Relaxed structures from a DFT study of the aqueous cleavage of the Si-O bond of SiF3-OH by H3PO4 with H3O⁺; 3 further explicit waters, its parts already together

They can include metastable forms and fragments. Learned potentials proposed many of the starting structures.

The reactants' complex (3 F, 13 H, 9 O, 1 P and 1 Si atoms, charge +1, singlet), relaxed in B3LYP-D4 in a continuum of water:
27
pbc="F F F"
F -0.324 2.531 2.19
Si 1.038 2.629 1.38
F 2.009 1.554 2.032
F 1.67 4.05 1.683
O 0.857 2.456 -0.189
O -0.248 -2.108 -1.757
P 0.527 -0.879 -1.178
O 1.725 -0.734 -2.144
O 1.144 -1.258 0.217
O -0.346 0.348 -1.064
O 2.99 1.469 -1.904
O -2.275 -0.146 0.582
O -0.505 -0.949 2.318
O -2.694 -2.388 -0.712
H -1.704 -0.426 1.372
H -1.166 -2.265 -1.383
H 2.262 0.148 -2.072
H 0.55 -1.145 1.015
H 0.34 1.667 -0.564
H 3.103 1.934 -2.749
H 2.379 2.026 -1.381
H -1.588 0.197 -0.089
H -2.592 -1.01 0.16
H -0.215 -0.331 3.011
H -0.705 -1.782 2.776
H -2.822 -3.191 -0.179
H -3.409 -2.395 -1.371

The products' complex (3 F, 13 H, 9 O, 1 P and 1 Si atoms, charge +1, singlet), relaxed in B3LYP-D4 in a continuum of water:
27
pbc="F F F"
F -1.768 -2.009 2.921
Si -1.744 -1.375 1.467
F -2.689 -2.279 0.588
F -2.348 0.074 1.625
O -1.915 -0.087 -1.224
O 2.082 -1.276 1.877
P 1.153 -0.626 0.824
O 1.767 -1.076 -0.522
O 0.912 0.831 1.005
O -0.244 -1.407 0.918
O 1.449 -0.901 4.318
O -0.676 2.046 -0.6
O 0.739 2.259 -2.8
O 0.442 -0.485 -2.623
H -1.241 -0.426 -1.856
H 1.833 -1.108 2.864
H 1.251 -0.841 -1.384
H -0.133 2.239 -1.43
H 1.366 0.045 4.525
H 0.569 -1.273 4.495
H -2.752 -0.049 -1.712
H -0.025 1.635 0.074
H -1.29 1.256 -0.858
H 1.643 2.602 -2.697
H 0.35 2.766 -3.532
H 0.602 0.464 -2.845
H 0.667 -0.999 -3.414

An intermediate (3 F, 13 H, 9 O, 1 P and 1 Si atoms, charge +1, singlet), relaxed in B3LYP-D4 in a continuum of water:
27
pbc="F F F"
F 0.885 1.17 -2.786
Si -0.197 1.469 -1.613
F 0.311 2.461 -0.417
F -0.818 2.772 -2.462
O -1.681 0.71 -1.567
O 1.508 -1.889 0.408
P 1.376 -0.344 0.408
O 2.819 0.166 0.253
O 0.434 0.061 -0.713
O 0.869 0.185 1.781
O -1.667 -0.199 2.323
O -2.327 -1.211 -0.005
O -0.615 -3.167 -0.415
O 3.142 2.675 0.315
H 3.758 2.987 -0.369
H 0.704 -2.418 0.091
H 2.979 1.195 0.282
H -0.813 -3.984 0.073
H -1.705 -1.989 -0.175
H -0.106 0.05 2.005
H -1.81 -0.777 3.093
H -2.123 -0.859 0.921
H -2.078 -0.462 -0.66
H -2.149 0.623 2.519
H -0.553 -3.427 -1.351
H -2.414 1.179 -1.995
H 2.271 3.024 0.053

An intermediate (3 F, 13 H, 9 O, 1 P and 1 Si atoms, charge +1, singlet), relaxed in B3LYP-D4 in a continuum of water:
27
pbc="F F F"
F 2.375 1.079 -1.908
Si 0.743 0.82 -1.921
F 0.437 2.262 -1.242
F 0.665 0.767 -3.529
O -1.089 0.49 -1.923
O 1.098 -2.705 0.196
P 1.719 -1.29 0.057
O 3.113 -1.644 -0.583
O 0.83 -0.565 -1.016
O 1.827 -0.477 1.297
O -0.226 0.862 2.07
O -1.999 -0.126 0.407
O -1.473 -2.789 0.588
O 0.271 3.287 1.44
H -0.451 3.908 1.63
H 0.097 -2.754 0.359
H 3.791 -0.947 -0.521
H -1.712 -3.192 1.44
H -2.93 0.091 0.578
H -0.056 1.853 1.84
H -0.962 0.524 1.463
H -1.915 -1.111 0.494
H -1.514 0.268 -1.019
H 0.612 0.34 1.808
H -1.922 -3.327 -0.086
H -1.669 1.115 -2.392
H 0.34 3.258 0.47

An intermediate (3 F, 13 H, 9 O, 1 P and 1 Si atoms, charge +1, singlet), relaxed in B3LYP-D4 in a continuum of water:
27
pbc="F F F"
F 0.021 1.955 -2.972
Si -0.194 1.512 -1.433
F 1.031 2.526 -0.929
F -1.287 2.311 -0.549
O -1.477 0.368 -2.01
O 1.446 -1.919 0.26
P 1.423 -0.387 0.374
O 2.887 0.041 0.273
O 0.54 0.157 -0.779
O 0.853 0.129 1.714
O -1.687 0.108 2.044
O -2.432 -1.143 -0.325
O -0.65 -3.254 -0.32
O 3.455 2.456 0.461
H 2.669 2.858 0.042
H 0.589 -2.442 0.034
H 3.144 1.062 0.399
H -0.827 -3.96 0.324
H -1.871 -1.954 -0.33
H -0.164 0.109 1.869
H -1.969 -0.331 2.864
H -2.26 -0.721 0.55
H -1.926 -0.306 -1.276
H -2.04 1.012 2.099
H -0.56 -3.701 -1.179
H -2.175 0.731 -2.582
H 3.46 2.782 1.376
